compound & symmetry & system & functional & remark & result \\
\hline
yttrium gallium nitride (YGa$_{3}$N$_{4}$) & Pmmm, No. 47 & lattice fixed to that of YIn$_{3}$N$_{4}$ & MS2 & doubtful & density of electronic states g(E) within roughly 0.2 eV on either side of the Fermi level 0.129 states/eV per atom \\
NaSn2As2 & R-3m & -0.5% biaxial strain in the (0001) plane & BLYP & - & density of electronic states g(E) within roughly 0.2 eV on either side of the Fermi level 0.357 states/eV per atom; strain-induced change in total energy 0.336 meV/atom; direction-averaged in-plane stress σ$_{ip}$ (positive for tension) -0.410 GPa \\
Ga6PN5 & P31m & +1.5% biaxial strain in the (0001) plane, other dimensions held & HSE06@PBE & - & calculated band gap 2.27 eV \\
titanium(IV) oxide (TiO$_{2}$) & Pca2$_{1}$, No. 29 & lattice fixed to that of HfO$_{2}$ & GGA-PBEsol & - & ⟨d⟩ from the Ti site to its 7 NNs 2.140 angstrom \\
lithium vanadium fluoride (LiVF$_{5}$) & C2/c, No. 15 & FM & PBE0 & - & largest on-site spin moment 0.951 μ_B \\
Pb2ZrTiO6 & Fm-3m & - & MACE-MPA-0 (machine-learned potential) & - & average volume per atom 13.6 Å^3/atom \\
YLuAl2O6 & P-3m1 & - & PBE0 & - & calculated smallest direct gap 6.553 eV \\
ordered In$_{0.5}$Ga$_{0.5}$As & P3m1, No. 156 & - & r²SCAN & doubtful: it includes the strain energy of another functional's geometry & formation energy -0.39 eV/atom \\